[r2SCAN+rVV10] bare Ru(0001), reaction Hf(NEtMe)4 → Hf(NEtMe)3* + NEtMe* (Hf(NEtMe)4 = tetrakis(ethylmethylamido)hafnium), 1.01 nm² cell (remark: crowded by its periodic images): Bader charge of the reacting Ru atom at the transition state = -0.12 e, Bader charge of the reacting Hf atom at the transition state = 2.22 e, Bader charge of the reacting N atom at the transition state = -1.13 e